Calculated properties

| Compound | System | Theory | Remark | ¹⁷O QCC (C_Q) [MHz] | Asymmetry parameter η of the electric field gradient tensor |
|---|---|---|---|---|---|
| a-InGaZnO (In:Ga:Zn = 4:1:1) | O atom (bonded to 1 In, 1 Ga and 2 Zn; 2.88 Å from the defect) at interstitial H (charge -1; as H on metal; nearest metals Zn at 1.7 Å, Ga at 1.7 Å, Zn at 2.3 Å, Zn at 2.7 Å and Ga at 3.1 Å) | r2SCAN | such values missed their lab check; a learned potential made the glass; usually not the lowest form at this charge | 3.33 | 0.82 |